Computed values

Within ωB97M-V//ωB97X-D3(BJ), the gas-phase ion-pair formation e⁻ + Si(GeH3)Cl3 → SiCl3⁻ + GeH3⁺ + e⁻ (remark: not checked against measurements) is found to have a thermochemical threshold at 0 K of 8.04 eV.

Within ωB97M-V/SMD//B3LYP-D4, Ge–O bond cleavage in GeF3-OSiH3 (a cluster model of SiGe oxide) by aqueous HF2⁻ (3 additional explicit waters, etchant concentration 1 mol/L, associative mechanism, alternative to the lowest-energy path located) (remark: this method missed its lab check; rough, as a constrained structure stands in for a saddle) is found to have a Gibbs free energy barrier at 25 °C (largest rise from the reactants or any preceding minimum) of 47.5 kJ/mol.